Simulation summary

When a freestanding (001)-oriented tetragonal ZrO2 (P42/nmc) thin film with a thickness of 2 cation layers (indexed with a = 3.6 Å, b = 3.6 Å, c = 5.2 Å, coverage of 2 H2O per 26 Å² on each surface) is calculated with r2SCAN+rVV10 (remark: not checked against measurements; it may have no barrier to the lower form; only metastable), the longitudinal surface stress along the 5.08 Å edge of the surface cell (negative if compressive) is -0.72 N/m, the tension-positive surface stress at right angles to the cell's 5.08 Å side is -2.06 N/m and the magnitude of the shear component of the surface stress along the 5.08 Å axis is 0.94 N/m.